Relaxed structures from a DFT study of NH3 adsorbed on Mo(321) precovered with 2.4 (Cp) per nm²

They can include metastable forms and reference structures, such as a clean host or a free molecule. Learned potentials proposed many of the starting structures, and made any amorphous part.

A slab (C20H23Mo99N), relaxed in rev-vdW-DF2 with the first 45 atoms held:
143
Lattice="13.6343 0 0 -5.9991 12.2436 0 0 0 25" pbc="T T F"
Mo 0 0 6
Mo 2.363 1.36 6
Mo 4.727 2.721 6
Mo 7.09 4.081 6
Mo 9.453 5.442 6
Mo -1.818 6.802 6
Mo 0.545 8.162 6
Mo 2.909 9.523 6
Mo 5.272 10.883 6
Mo 9.271 0.291 6.841
Mo 11.635 1.652 6.841
Mo 0.364 3.012 6.841
Mo 2.727 4.373 6.841
Mo 5.09 5.733 6.841
Mo 7.453 7.093 6.841
Mo -3.818 8.454 6.841
Mo -1.454 9.814 6.841
Mo 0.909 11.175 6.841
Mo 4.908 0.583 7.683
Mo 7.272 1.943 7.683
Mo 9.635 3.304 7.683
Mo -1.636 4.664 7.683
Mo 0.727 6.025 7.683
Mo 3.09 7.385 7.683
Mo 5.454 8.745 7.683
Mo 7.817 10.106 7.683
Mo -3.454 11.466 7.683
Mo 0.545 0.875 8.525
Mo 2.909 2.235 8.525
Mo 5.272 3.595 8.525
Mo 7.635 4.956 8.525
Mo 9.998 6.316 8.525
Mo -1.272 7.677 8.525
Mo 1.091 9.037 8.525
Mo 3.454 10.397 8.525
Mo 5.817 11.758 8.525
Mo 9.817 1.166 9.366
Mo 12.18 2.526 9.366
Mo 0.909 3.887 9.366
Mo 3.272 5.247 9.366
Mo 5.636 6.608 9.366
Mo 7.999 7.968 9.366
Mo -3.272 9.328 9.366
Mo -0.909 10.689 9.366
Mo 1.454 12.049 9.366
Mo 3.087 0.124 10.217
Mo 5.462 1.474 10.227
Mo 7.816 2.83 10.223
Mo 10.177 4.198 10.217
Mo -1.097 5.564 10.22
Mo 1.275 6.916 10.229
Mo 3.64 8.275 10.226
Mo 5.995 9.635 10.219
Mo -5.272 11.006 10.201
Mo 4.014 11.295 11.033
Mo 12.387 0.413 11.062
Mo 1.109 1.783 11.08
Mo 3.485 3.142 11.063
Mo 5.846 4.497 11.054
Mo 8.19 5.845 11.055
Mo -3.069 7.216 11.073
Mo -0.719 8.58 11.08
Mo 1.668 9.94 11.068
Mo 7.989 0.677 11.922
Mo 10.363 2.048 11.863
Mo -0.919 3.425 11.896
Mo 1.451 4.789 11.879
Mo 3.815 6.139 11.919
Mo 6.201 7.487 11.87
Mo 8.541 8.856 11.863
Mo -2.745 10.225 11.857
Mo -0.371 11.578 11.881
Mo 6.569 10.488 12.724
Mo 3.693 0.974 12.766
Mo 6.036 2.317 12.766
Mo 8.381 3.709 12.756
Mo 10.727 5.058 12.757
Mo -0.516 6.42 12.783
Mo 1.813 7.78 12.759
Mo 4.222 9.14 12.772
Mo -4.725 11.882 12.784
Mo 1.626 2.659 13.447
Mo 3.957 3.967 13.423
Mo -0.2 9.467 13.448
Mo 2.137 10.77 13.444
Mo 6.337 5.32 13.542
Mo 8.703 6.771 13.549
Mo 4.546 12.172 13.517
Mo 12.872 1.238 13.567
Mo -2.592 8.067 13.56
Mo -0.349 4.271 14.211
Mo 4.423 7.027 14.225
Mo -2.177 11.091 14.185
Mo 8.614 1.494 14.303
Mo 10.905 2.943 14.284
Mo 6.77 8.313 14.321
Mo -4.551 9.786 14.281
Mo 6.156 0.167 14.518
Mo 1.962 5.596 14.462
C 11.765 0.274 15.552
C 9.905 7.198 15.597
N 6.551 4.589 15.72
C 10.285 0.342 15.794
H 6.04 3.706 15.792
H 7.553 4.376 15.818
C 8.414 7.257 15.812
H 6.305 11.607 15.822
C 12.321 1.594 15.905
H 10.441 6.293 15.897
C -3.193 8.522 15.959
H 1.434 8.125 16.076
H -0.274 1.724 16.221
C 9.998 1.743 16.241
H 4.509 2.061 16.198
C 8.106 8.67 16.222
C 5.17 1.21 16.347
C 3.021 6.539 16.27
C 1.685 7.083 16.252
H -2.157 8.675 16.273
H 3.845 11.735 16.322
C -1.265 12.08 16.341
C 11.265 2.444 16.413
H 7.988 6.449 16.414
H 3.948 7.15 16.396
C -4.263 9.371 16.428
H -2.323 11.771 16.426
H 6.252 5.233 16.459
C 0.774 6.016 16.488
C 6.573 1.222 16.606
C 2.911 5.129 16.563
H -0.31 6.112 16.554
C -0.118 11.264 16.638
H 3.735 4.441 16.733
C 1.528 4.814 16.682
H -0.118 10.182 16.747
H 7.176 2.107 16.79
C 1.006 12.109 16.779
H 9.186 1.976 16.936
H 1.12 3.836 16.931
H 7.245 8.912 16.861
H 2.009 11.784 17.033
H 11.416 3.281 17.096
H -4.136 10.24 17.075

A slab (C20H23Mo99N), relaxed in rev-vdW-DF2 with the first 45 atoms held:
143
Lattice="13.6343 0 0 -5.9991 12.2436 0 0 0 25" pbc="T T F"
Mo 0 0 6
Mo 2.363 1.36 6
Mo 4.727 2.721 6
Mo 7.09 4.081 6
Mo 9.453 5.442 6
Mo -1.818 6.802 6
Mo 0.545 8.162 6
Mo 2.909 9.523 6
Mo 5.272 10.883 6
Mo 9.271 0.291 6.841
Mo 11.635 1.652 6.841
Mo 0.364 3.012 6.841
Mo 2.727 4.373 6.841
Mo 5.09 5.733 6.841
Mo 7.453 7.093 6.841
Mo -3.818 8.454 6.841
Mo -1.454 9.814 6.841
Mo 0.909 11.175 6.841
Mo 4.908 0.583 7.683
Mo 7.272 1.943 7.683
Mo 9.635 3.304 7.683
Mo -1.636 4.664 7.683
Mo 0.727 6.025 7.683
Mo 3.09 7.385 7.683
Mo 5.454 8.745 7.683
Mo 7.817 10.106 7.683
Mo -3.454 11.466 7.683
Mo 0.545 0.875 8.525
Mo 2.909 2.235 8.525
Mo 5.272 3.595 8.525
Mo 7.635 4.956 8.525
Mo 9.998 6.316 8.525
Mo -1.272 7.677 8.525
Mo 1.091 9.037 8.525
Mo 3.454 10.397 8.525
Mo 5.817 11.758 8.525
Mo 9.817 1.166 9.366
Mo 12.18 2.526 9.366
Mo 0.909 3.887 9.366
Mo 3.272 5.247 9.366
Mo 5.636 6.608 9.366
Mo 7.999 7.968 9.366
Mo -3.272 9.328 9.366
Mo -0.909 10.689 9.366
Mo 1.454 12.049 9.366
Mo 3.087 0.124 10.217
Mo 5.462 1.475 10.227
Mo 7.816 2.83 10.223
Mo 10.177 4.199 10.217
Mo -1.097 5.564 10.22
Mo 1.275 6.916 10.229
Mo 3.64 8.275 10.226
Mo 5.995 9.635 10.219
Mo -5.272 11.007 10.201
Mo 4.014 11.296 11.033
Mo 12.387 0.413 11.062
Mo 1.108 1.784 11.08
Mo 3.484 3.143 11.063
Mo 5.845 4.497 11.055
Mo 8.19 5.846 11.056
Mo -3.07 7.217 11.072
Mo -0.719 8.581 11.08
Mo 1.668 9.94 11.067
Mo 7.989 0.677 11.922
Mo 10.363 2.049 11.863
Mo -0.919 3.425 11.897
Mo 1.451 4.79 11.88
Mo 3.815 6.139 11.919
Mo 6.201 7.487 11.87
Mo 8.541 8.857 11.863
Mo -2.745 10.225 11.857
Mo -0.371 11.578 11.88
Mo 6.569 10.488 12.724
Mo 3.692 0.974 12.766
Mo 6.035 2.317 12.766
Mo 8.381 3.709 12.755
Mo 10.727 5.058 12.757
Mo -0.517 6.421 12.782
Mo 1.813 7.782 12.758
Mo 4.222 9.141 12.771
Mo -4.725 11.882 12.784
Mo 1.626 2.66 13.448
Mo 3.955 3.968 13.424
Mo -0.2 9.468 13.447
Mo 2.137 10.771 13.444
Mo 6.336 5.319 13.544
Mo 8.703 6.772 13.549
Mo 4.546 12.173 13.518
Mo 12.872 1.238 13.568
Mo -2.593 8.067 13.56
Mo -0.35 4.272 14.21
Mo 4.425 7.023 14.225
Mo -2.178 11.091 14.185
Mo 8.613 1.495 14.304
Mo 10.906 2.944 14.284
Mo 6.771 8.313 14.321
Mo -4.551 9.786 14.281
Mo 6.155 0.166 14.517
Mo 1.959 5.604 14.462
C 11.762 0.273 15.553
C 9.904 7.2 15.598
N 6.557 4.584 15.72
C 10.283 0.345 15.796
H 6.056 3.695 15.786
H 7.561 4.382 15.818
C 8.413 7.26 15.813
H 6.301 11.604 15.823
C 12.323 1.591 15.905
H 10.438 6.295 15.898
C -3.193 8.524 15.959
H 1.529 8.174 16.064
H -0.272 1.719 16.219
C 10.001 1.748 16.241
H 4.531 2.079 16.198
C 1.729 7.122 16.246
C 8.107 8.674 16.222
C 5.18 1.219 16.346
C 3.038 6.516 16.273
H -2.157 8.675 16.272
H 3.84 11.741 16.326
C -1.276 12.096 16.339
C 11.27 2.445 16.412
H 7.986 6.453 16.416
H 3.992 7.085 16.406
C -4.262 9.374 16.428
H -2.339 11.803 16.418
H 6.249 5.221 16.461
C 0.769 6.1 16.476
H -0.31 6.244 16.52
C 6.583 1.21 16.606
C 2.862 5.113 16.569
C -0.142 11.262 16.637
H 3.651 4.388 16.747
C 1.463 4.864 16.677
H -0.158 10.18 16.745
H 7.196 2.087 16.795
C 0.995 12.09 16.778
H 9.191 1.984 16.938
H 1.007 3.909 16.935
H 7.246 8.917 16.861
H 1.994 11.749 17.03
H 11.423 3.282 17.095
H -4.133 10.243 17.075

A slab (C20H23Mo99N), relaxed in rev-vdW-DF2 with the first 45 atoms held:
143
Lattice="13.6343 0 0 -5.9991 12.2436 0 0 0 25" pbc="T T F"
Mo 0 0 6
Mo 2.363 1.36 6
Mo 4.727 2.721 6
Mo 7.09 4.081 6
Mo 9.453 5.442 6
Mo -1.818 6.802 6
Mo 0.545 8.162 6
Mo 2.909 9.523 6
Mo 5.272 10.883 6
Mo 9.271 0.291 6.841
Mo 11.635 1.652 6.841
Mo 0.364 3.012 6.841
Mo 2.727 4.373 6.841
Mo 5.09 5.733 6.841
Mo 7.453 7.093 6.841
Mo -3.818 8.454 6.841
Mo -1.454 9.814 6.841
Mo 0.909 11.175 6.841
Mo 4.908 0.583 7.683
Mo 7.272 1.943 7.683
Mo 9.635 3.304 7.683
Mo -1.636 4.664 7.683
Mo 0.727 6.025 7.683
Mo 3.09 7.385 7.683
Mo 5.454 8.745 7.683
Mo 7.817 10.106 7.683
Mo -3.454 11.466 7.683
Mo 0.545 0.875 8.525
Mo 2.909 2.235 8.525
Mo 5.272 3.595 8.525
Mo 7.635 4.956 8.525
Mo 9.998 6.316 8.525
Mo -1.272 7.677 8.525
Mo 1.091 9.037 8.525
Mo 3.454 10.397 8.525
Mo 5.817 11.758 8.525
Mo 9.817 1.166 9.366
Mo 12.18 2.526 9.366
Mo 0.909 3.887 9.366
Mo 3.272 5.247 9.366
Mo 5.636 6.608 9.366
Mo 7.999 7.968 9.366
Mo -3.272 9.328 9.366
Mo -0.909 10.689 9.366
Mo 1.454 12.049 9.366
Mo 3.091 0.12 10.202
Mo 5.445 1.481 10.223
Mo 7.823 2.836 10.224
Mo 10.182 4.193 10.225
Mo -1.092 5.558 10.222
Mo 1.267 6.918 10.212
Mo 3.631 8.284 10.222
Mo 6.004 9.637 10.224
Mo -5.272 10.996 10.227
Mo 12.381 0.411 11.021
Mo -3.064 7.213 11.04
Mo 1.118 1.774 11.065
Mo 3.465 3.138 11.076
Mo 5.843 4.502 11.064
Mo 8.216 5.858 11.067
Mo -0.699 8.575 11.067
Mo 1.647 9.943 11.083
Mo 4.024 11.3 11.069
Mo 3.803 6.123 11.845
Mo 7.991 0.701 11.879
Mo 10.347 2.041 11.916
Mo -0.908 3.404 11.858
Mo 1.45 4.788 11.897
Mo 6.17 7.502 11.886
Mo 8.529 8.835 11.912
Mo -2.726 10.217 11.862
Mo -0.386 11.581 11.869
Mo 6.572 10.512 12.749
Mo -4.701 11.85 12.731
Mo 3.632 0.992 12.79
Mo 6.049 2.336 12.757
Mo 8.392 3.69 12.774
Mo 10.748 5.063 12.771
Mo -0.527 6.399 12.754
Mo 1.837 7.766 12.805
Mo 4.223 9.136 12.751
Mo 6.351 5.375 13.445
Mo 8.677 6.686 13.447
Mo 4.502 12.142 13.424
Mo 12.906 1.297 13.497
Mo 3.951 4.016 13.454
Mo -2.561 8.11 13.517
Mo 2.158 10.824 13.456
Mo 1.614 2.624 13.579
Mo -0.221 9.417 13.564
Mo 6.191 0.208 14.197
Mo 4.381 6.96 14.206
Mo 10.955 2.867 14.297
Mo -0.353 4.285 14.285
Mo 2.08 5.748 14.346
Mo -4.488 9.655 14.289
Mo -2.181 11.116 14.292
Mo 8.487 1.545 14.493
Mo 6.687 8.362 14.485
C 0.478 1.578 15.548
C -1.37 8.452 15.557
H 1.037 0.672 15.793
C 12.635 1.625 15.77
H -0.864 7.524 15.826
C -2.85 8.53 15.79
C 1.021 2.904 15.901
C -0.801 9.766 15.917
H 4.88 10.305 15.94
H 6.838 3.593 15.99
C 7.495 2.757 16.215
C -1.311 3.026 16.204
H 2.052 3.042 16.236
C 5.599 9.526 16.186
C -3.127 9.94 16.225
H 0.237 9.902 16.233
H 12.18 0.768 16.28
C 7.078 1.384 16.337
H 1.747 7.553 16.335
H -3.298 7.682 16.32
C 5.292 8.12 16.303
H 6.026 1.061 16.428
C -0.056 3.745 16.398
N 1.589 6.543 16.439
H 4.272 7.701 16.407
C 6.986 9.696 16.449
C -1.855 10.624 16.418
C 8.898 2.816 16.458
H 9.474 3.74 16.505
H 7.501 10.656 16.484
C 8.239 0.613 16.696
H 0.605 6.404 16.69
C 6.507 7.445 16.68
C 9.352 1.486 16.759
C 7.541 8.408 16.757
H 11.504 3.254 16.893
H 6.606 6.38 16.878
H -3.958 10.2 16.89
H 2.261 11.786 16.886
H 10.358 1.196 17.046
H 8.56 8.202 17.068
H -1.704 11.464 17.097
H 0.07 4.498 17.176
H 2.175 6.196 17.205

A slab (C20H23Mo99N), relaxed in rev-vdW-DF2 with the first 45 atoms held:
143
Lattice="13.6343 0 0 -5.9991 12.2436 0 0 0 25" pbc="T T F"
Mo 0 0 6
Mo 2.363 1.36 6
Mo 4.727 2.721 6
Mo 7.09 4.081 6
Mo 9.453 5.442 6
Mo -1.818 6.802 6
Mo 0.545 8.162 6
Mo 2.909 9.523 6
Mo 5.272 10.883 6
Mo 9.271 0.291 6.841
Mo 11.635 1.652 6.841
Mo 0.364 3.012 6.841
Mo 2.727 4.373 6.841
Mo 5.09 5.733 6.841
Mo 7.453 7.093 6.841
Mo -3.818 8.454 6.841
Mo -1.454 9.814 6.841
Mo 0.909 11.175 6.841
Mo 4.908 0.583 7.683
Mo 7.272 1.943 7.683
Mo 9.635 3.304 7.683
Mo -1.636 4.664 7.683
Mo 0.727 6.025 7.683
Mo 3.09 7.385 7.683
Mo 5.454 8.745 7.683
Mo 7.817 10.106 7.683
Mo -3.454 11.466 7.683
Mo 0.545 0.875 8.525
Mo 2.909 2.235 8.525
Mo 5.272 3.595 8.525
Mo 7.635 4.956 8.525
Mo 9.998 6.316 8.525
Mo -1.272 7.677 8.525
Mo 1.091 9.037 8.525
Mo 3.454 10.397 8.525
Mo 5.817 11.758 8.525
Mo 9.817 1.166 9.366
Mo 12.18 2.526 9.366
Mo 0.909 3.887 9.366
Mo 3.272 5.247 9.366
Mo 5.636 6.608 9.366
Mo 7.999 7.968 9.366
Mo -3.272 9.328 9.366
Mo -0.909 10.689 9.366
Mo 1.454 12.049 9.366
Mo 3.092 0.109 10.223
Mo 5.452 1.468 10.219
Mo 7.817 2.837 10.214
Mo 10.182 4.209 10.21
Mo -1.086 5.562 10.213
Mo 1.275 6.919 10.245
Mo 3.63 8.263 10.227
Mo 5.995 9.641 10.21
Mo -5.275 10.999 10.21
Mo 4.029 11.29 11.026
Mo 12.389 0.423 11.069
Mo 1.098 1.772 11.064
Mo 3.479 3.131 11.056
Mo 5.816 4.485 11.061
Mo 8.2 5.854 11.069
Mo -3.066 7.218 11.078
Mo -0.693 8.58 11.061
Mo 1.653 9.943 11.075
Mo 8.007 0.687 11.863
Mo 10.359 2.055 11.868
Mo -0.923 3.442 11.883
Mo 1.472 4.753 11.852
Mo 3.839 6.121 11.889
Mo 6.18 7.489 11.863
Mo 8.538 8.867 11.873
Mo -2.719 10.223 11.887
Mo -0.385 11.591 11.91
Mo 6.051 2.326 12.745
Mo 8.38 3.685 12.738
Mo 4.198 9.178 12.749
Mo 6.565 10.51 12.738
Mo 3.621 0.968 12.756
Mo 10.713 5.075 12.777
Mo -0.497 6.403 12.85
Mo 1.873 7.784 12.823
Mo -4.69 11.849 12.777
Mo 1.602 2.608 13.411
Mo -2.613 8.1 13.436
Mo 2.164 10.819 13.44
Mo -0.21 9.396 13.467
Mo 4.522 12.199 13.522
Mo 12.861 1.267 13.569
Mo 3.987 3.929 13.607
Mo 6.353 5.421 13.556
Mo 8.685 6.706 13.576
Mo 6.23 0.187 14.222
Mo -4.532 9.739 14.226
Mo 8.572 1.49 14.324
Mo 10.91 2.983 14.287
Mo -0.392 4.326 14.284
Mo 2.147 5.462 14.301
Mo 4.453 6.968 14.319
Mo 6.73 8.435 14.264
Mo -2.196 11.009 14.486
C 0.537 7.718 14.905
C -0.383 6.524 15.227
H 0.061 8.683 15.318
C 11.659 0.309 15.601
C 7.575 5.856 15.603
C 1.834 7.444 15.595
N 4.418 3.187 15.725
H -1.348 6.805 15.685
C 10.172 0.397 15.8
H 3.925 2.3 15.837
H 5.428 3.003 15.802
C 6.084 5.924 15.827
H 2.548 8.25 15.796
H 8.114 4.955 15.907
H 6.182 11.635 15.883
C 12.219 1.62 15.964
C 0.492 5.57 16.019
C 8.118 7.179 15.956
H 2.602 0.921 16.201
C 9.89 1.807 16.229
C 5.787 7.346 16.216
C 3.169 0.002 16.326
H -0.375 1.762 16.264
H 9.154 7.323 16.271
H 3.683 11.807 16.313
C 11.166 2.487 16.435
C 1.736 6.242 16.362
C 7.056 8.043 16.417
C -1.399 12.081 16.398
H 5.353 0.634 16.507
H 4.114 3.833 16.46
H 5.669 5.133 16.461
C -3.428 10.951 16.475
C -1.135 10.691 16.641
H -4.501 10.77 16.613
H 0.065 4.838 16.723
C -2.371 10.001 16.677
H -2.497 8.934 16.848
H -0.15 10.264 16.812
H 9.034 2.057 16.872
H 4.933 7.604 16.858
H 11.31 3.345 17.092
H 7.193 8.905 17.072
H 2.403 5.957 17.177
